Calculations on the elementary step CH₂NH* → CH₂N* + H* on the Ni-terminated (100) surface of δ-Ni₂Si (axes b < a < c) with rev-vdW-DF2 (remark: not checked against measurements) yield a reaction energy (each species adsorbed separately) of 0.26 eV.
With PBE0-D3(BJ)//ωB97X-D3(BJ), we obtain for the gas-phase dissociative ionization e⁻ + SiPh(OMe)3 → Si(OMe)3 + Ph⁺ + 2 e⁻ (remark: not checked against measurements) a thermochemical threshold energy at 0 K of 12.66 eV.
Calculations on the gas-phase dissociative electron attachment e⁻ + GeF4(PMe3) → GeF3(PMe3) + F⁻ with PBE0-D3(BJ)//ωB97X-D3(BJ) (remark: not checked against measurements) yield a thermochemical threshold energy at 0 K of 1.81 eV.
Calculations on the gas-phase ion-pair formation e⁻ + Rh(CNMe) → Rh⁺ + CNMe⁻ (as loosely held pieces) + e⁻ (CNMe: methyl isocyanide) with CCSD(T)//ωB97X-D3(BJ) (remark: not checked against measurements; some of this molecule's thresholds have a large triples correction; an atom's spin-orbit lowering may be too small) yield a thermochemical threshold energy at 0 K of 9.74 eV.
Calculations on gaseous TiF4(PH3)⁻ (doublet, in loosely held pieces, anion of: tetrafluoro(phosphine)titanium) with ωB97X-D3(BJ) yield a zero-point energy of 0.904 eV.
With r2SCAN+rVV10, we obtain for a free-standing (110) film of 12 cation layers cut from cubic (Fm-3m) ZrO2 (bare, held to its symmetry) (remark: not checked against measurements; keeps its phase only while its symmetry is held) a surface stress along the cell's 5.08 Å edge (positive if tensile) of -2.49 N/m, a surface stress perpendicular to the cell's 5.08 Å edge (positive if tensile) of 5.78 N/m and a magnitude of the shear surface stress along the cell's 5.08 Å edge of 0.03 N/m.
Calculations on tetragonal (P4mm) PbTiO₃(001) sandwiched between short-circuited Pt(001) electrodes (17 cation planes thick, ending in TiO2, at -3% biaxial strain, fcc Pt strained to fit the film, abrupt single-domain model) with HSE06 band edges on the r2SCAN+rVV10 line-up (remark: this method missed its lab check) yield an electron barrier (interface that the polarization points away from) of 1.92 eV, an electron barrier (interface that the polarization points toward) of 2.12 eV, a hole barrier (interface that the polarization points away from) of 1.11 eV and a hole barrier (interface that the polarization points toward) of 0.91 eV.
With ωB97M-V//ωB97X-D3(BJ), we obtain for gas-phase negative ion formation via e⁻ + SnCl₂(OH₂) → SnCl(OH₂) + Cl⁻ (remark: not checked against measurements) a thermochemical threshold energy at 0 K of 0.59 eV.
With detailed balance with unit sticking on RPBE//rev-vdW-DF2, we obtain for F* on Ir(211) (remark: the same calculation in rev-vdW-DF2 missed its lab check on binding energies) a log10 of the desorption rate constant in s⁻¹ (200 °C) of -25.4, a log10 of the desorption rate constant in s⁻¹ (300 °C) of -18.4 and a log10 of the desorption rate constant in s⁻¹ (400 °C) of -13.6.
With ωB97M-V/SMD//B3LYP-D4, we obtain for the aqueous cleavage of the Si-O bond of Si(OSiH3)2(OH)-OSiH3 (a cluster model of SiO2) by HF2⁻ with NH4⁺ (3 further explicit waters, etchant at 1 mol/L, its parts already together, associative path) (remark: this method missed its lab check) a Gibbs energy of the reactant complex relative to the separated reactants (25 °C) of 22.2 kJ/mol, a Gibbs energy of the first transition state relative to the separated reactants (Si-F forms, 25 °C) of 56.1 kJ/mol, a Gibbs energy of the first intermediate relative to the separated reactants (adduct, 25 °C) of 36.9 kJ/mol, a Gibbs energy of the second transition state relative to the separated reactants (H transfer, 25 °C) of 46.1 kJ/mol, a Gibbs energy of the second intermediate relative to the separated reactants (adduct, 25 °C) of 39.0 kJ/mol and a Gibbs energy of the third transition state relative to the separated reactants (Si-O breaks, 25 °C) of 49.2 kJ/mol.
Calculations on HfO₂ (polar orthorhombic Pca2₁) doped with Sr on 6.25% of the cation sublattice and charge-balanced by vacancies on 3.12% of O sites ((001) film at -2% biaxial strain, one quasi-random Hf30Sr2O62 cell) with LDA (remark: not checked against measurements) yield a theoretical band gap (counting any defect levels) of 3.60 eV.
With ωB97X-D3(BJ), we obtain for gaseous HfCl2(OMe)2 (name: dichlorodimethoxohafnium) a Hirshfeld charge on the Hf atom of 0.77 e, a Hirshfeld charge on each Cl atom of -0.23 e and a Hirshfeld charge on each methoxo ligand of -0.15 e.
Calculations on the reaction GeCl4(g) → GeCl3* + Cl* (dissociative adsorption) at two top atoms that surface each other across a trough (bare Si and bare Si) on otherwise hydrogen-covered silicon (110) surface (1.25 nm² cell) with r2SCAN+rVV10 (remark: this method missed its lab check on barriers) yield an activation barrier (from the adsorbed state) of 0.03 eV, a transition-state energy (relative to the separated reactants) of -0.33 eV, a reverse barrier of 2.61 eV and an overall barrier (largest rise from any state to a later one) of 0.03 eV.
Calculations on an isolated V⁰–Rh⁰ atom pair (lowest electronic state found, classical scattering by the repulsive part of the potential, by centre-of-mass energy) with scalar-relativistic ωB97M-V (remark: not checked against measurements) yield a momentum-transfer cross section (at 100 eV) of 3.64 Å², a momentum-transfer cross section (at 300 eV) of 2.37 Å², a momentum-transfer cross section (at 1000 eV) of 1.35 Å² and a momentum-transfer cross section (at 3000 eV) of 0.705 Å².
Calculations on an O atom (bonded to 2 Ga and 1 Zn at 1.86 to 1.98 Å) (the lower in coupling of 2 such) in amorphous indium gallium zinc oxide with an atomic ratio of In:Ga:Zn = 1:3:2 (defect-free, quenched sample 4) with r2SCAN with semicore states (remark: such values missed their lab check; a learned potential made the glass) yield a quadrupole coupling C_Q of ¹⁷O of 3.70 MHz.
With ωB97M-V//ωB97X-D3(BJ), we obtain for the gas-phase dissociation BCpCl2⁺ → BCpCl⁺ + Cl (remark: not checked against measurements) a dissociation energy at 0 K of 1.55 eV.
With r2SCAN + T-matrix and Boltzmann transport, we obtain for the point defect Ca_Si in 4H-SiC (4H polytype, quasi-cubic (k) Si site, charge -2, no free-carrier scattering, 1e20 defects/cm³, averaged over directions) (remark: this method missed its lab check on dopants that give free carriers; the defect's scattering is probably a little low) a lattice thermal conductivity at 200 K of 308 W/(m K), a lattice thermal conductivity at 400 K of 135 W/(m K) and a lattice thermal conductivity at 600 K of 92.0 W/(m K).
With r2SCAN-D4//ωB97X-D3(BJ), we obtain for the gas-phase dissociative electron attachment e⁻ + BF3(NCMe) → BF2(NCMe)⁻ + F (NCMe: acetonitrile) (remark: not checked against measurements) a thermochemical threshold energy at 0 K of 4.74 eV.
With LAK on r2SCAN geometries, we obtain for an O atom (bonded to 2 Ga and 1 Zn; 2.99 Å from the defect) at interstitial H (charge -1; as a hydroxyl; nearest metals Ga at 2.3 Å, Zn at 2.4 Å, Ga at 2.5 Å, Ga at 2.6 Å and Ga at 2.7 Å) in amorphous gallium-zinc oxide (5:1 Ga:Zn) (remark: such values missed their lab check; a learned potential made the glass; metals trap two of the electrons, and in HSE06 such forms are almost never as stable as charge +1; includes a lasting rearrangement of the glass) a quadrupole coupling C_Q of ¹⁷O of 5.02 MHz.
With PBEsol, we obtain for the band of the O-H stretch of OH bonded to Si (2 modes per cell) at the reacting site before the step Mo(CO)6 → Mo(CO)5* + CO on α-cristobalite SiO₂(101) surface with 4.9 single silanol groups per nm² (1.6 nm² cell) (remark: such values missed their lab check in r2SCAN+rVV10) a harmonic wavenumber (intensity-weighted mean) of 3586 cm-1.
Calculations on Si–O bond cleavage in SiH₂(OH)–OSiH₃ (HSQ cluster model) by H2O in aqueous solution (3 further explicit waters, in pure water, associative path) with ωB97M-V/C-PCM//B3LYP-D4 (remark: this method missed its lab check; in ωB97M-V/SMD it lies below a neighboring minimum, so is no barrier from that side) yield a Gibbs energy of the first transition state relative to the separated reactants (Si-O forms and 2 H transfers, 25 °C) of 84.6 kJ/mol and a Gibbs energy of the second transition state relative to the separated reactants (Si-O breaks and H transfer, 25 °C) of 81.5 kJ/mol.
Calculations on H₃PO₄-assisted hydrolysis of the Si–N bond in the silicon nitride cluster model Si(OH)₂F-NHSiH₃ in aqueous solution (3 further explicit waters, etchant at 1 mol/L, associative path) with LC-ωPBE-D3(BJ)/SMD//B3LYP-D4 (remark: this method missed its lab check; in ωB97M-V/SMD it lies below a neighboring minimum, so is no barrier from that side) yield a Gibbs energy of the third transition state relative to the separated reactants (H transfer, 25 °C) of 28.8 kJ/mol.
With ωB97M(2)//PBE0-D3(BJ), we obtain for the gas-phase reaction [Y(SiMe3)3]2 → 2 Y(SiMe3)3 (remark: not checked against measurements) a dissociation enthalpy at 298 K of 380.7 kJ/mol.
With r2SCAN + Landauer transport, we obtain for an C guest atom in an interstitial hole of the asymmetric 86° (8 9̄ 1 5)/(4 3̄ 1̄ 1̄5) grain boundary of A3 (hcp) Ru (site ranked 71 of 84 from the most stable by a learned potential, 0.97 solute atoms per nm²) (remark: this method missed its lab check on pure metals' clean boundaries) a specific resistance added to the clean boundary's of 0.033 fΩ m², a specific resistance of 0.847 fΩ m², a mean electron reflection probability (incident from the (8 -9 1 5) grain) of 55.3 %, a mean electron reflection probability (incident from the (4 -3 -1 -15) grain) of 61.0 % and a Landauer conductance per area of 0.6866 ×10¹⁵ S/m².
With RPBE//rev-vdW-DF2, we obtain for the reaction RhF6(g) + 3 H2(g) → Rh(s) + 6 HF(g) (remark: this method missed its lab check, putting depositions too far uphill) an electronic reaction energy of -7.35 eV, a reaction free energy with each gas at 1 bar (200 °C) of -8.55 eV, a reaction free energy with each gas at 1 bar (300 °C) of -8.88 eV and a reaction free energy with each gas at 1 bar (400 °C) of -9.20 eV.
Calculations on initially bare NiO(100) after substitution of 2.9 O per nm², each by 2 Cl (1.38 nm² cell) with r2SCAN+rVV10 (remark: a rebuilt layer, which a real surface needn't reach; from a provisional projection) yield a mean Cl-Ni ICOHP (added Cl bonded to 2 Ni) of -1.99 eV and a mean Cl-Ni bond order ICOBI (added Cl bonded to 2 Ni) of 0.35.
With ωB97M-V/SMD//B3LYP-D4 with 12 explicit outer waters, we obtain for the acid dissociation [Cu(NO₃)(H₂O)₃] ⇌ [Cu(NO₃)(OH)(H₂O)]⁻ + H₂O + H⁺ in aqueous solution (ligand, in any protonation state: nitrate) (remark: this method missed its lab check; the method's mean absolute error on like measurements is 1.6 log units) a pKa at 25 °C of 10.1 and a standard Gibbs energy of reaction at 25 °C of 57.4 kJ/mol.
Calculations on an isolated Sc⁰–Co⁰ atom pair (lowest electronic state found, relative to the separate atoms) with scalar-relativistic ωB97M-V (remark: not checked against measurements) yield an interaction energy (1.1 Å apart) of 30.85 eV, an interaction energy (1.2 Å apart) of 16.62 eV, an interaction energy (1.3 Å apart) of 8.243 eV, an interaction energy (1.4 Å apart) of 3.566 eV, an interaction energy (1.5 Å apart) of 1.129 eV and an interaction energy (1.6 Å apart) of -0.008 eV.
With r2SCAN+rVV10, we obtain for HBr on clean RuAl(110) (coverage 1.00 per nm², intact) (remark: at best metastable, as a reacted form is lower in r2SCAN+rVV10) a net Bader charge on the adsorbate of 0.04 e and a work function change on adsorption of -0.50 eV.
With r²SCAN, we obtain for an O atom (of a hydroxyl; neighbours Ga at 1.98 Å (which has 5 O), Ga at 2.04 Å (5 O), In at 2.44 Å (5 O); H at 1.001 Å; 1.0 Å from the defect) at interstitial H (charge -1; as a hydroxyl; nearest metals Ga at 2.4 Å, Ga at 2.5 Å, Ga at 2.5 Å, Ga at 2.8 Å and In at 2.9 Å) in amorphous indium-gallium oxide (1:1 In:Ga) (remark: not checked against measurements; a learned potential made the glass; it may ionize in a larger cell; metals trap two of the electrons, and in HSE06 such forms are almost never as stable as charge +1; includes a lasting rearrangement of the glass; without the cell's charged background, about 0.2 eV higher per unit of positive charge; with the core hole its sign may differ) an initial-state O 1s binding-energy shift (relative to its element's mean in the defect-free film) of 0.38 eV and an initial-state O 1s binding-energy shift (relative to the same atom without the defect) of 0.46 eV.
Calculations on a rutile (001) TiO₂/SnO₂ SL (3 and 1 cation planes in turn, stress-free, space group Imma, the ideal rutile cell's axes a ≤ b) with PBEsol (remark: not checked against measurements) yield a lattice constant a of 4.652 Å, a lattice constant b of 4.652 Å, a lattice constant c of 3.012 Å, a volume per formula unit of 32.59 Å³ and a largest deviation of a cell angle from 90° of 0.7 degrees.
Calculations on thermal ALD of RhSi on Si-terminated MnP-type RhSi(011) (axes b < a < c) from [RhCl(CO)2]2, then SiHCl3, then H2 (doses: 10 Pa for 2 s then 100 Pa for 10 s then 100 Pa for 10 s, with 5 s purges) with a mean-field microkinetic model on rev-vdW-DF2 (worse than guessing on published processes) (remark: this model missed its lab check; growth from the precursor alone may be false; the model has no sink for the precursor's carbon, so any that stays limits growth; saturation is unsure, as dense layers rebuild the surface; self-limited growth, off the film's composition, with solid C favoured; not yet steady) yield a net Rh growth per cycle (100 °C) of 0.28 atoms/nm² and a net Si growth per cycle (100 °C) of 0.14 atoms/nm².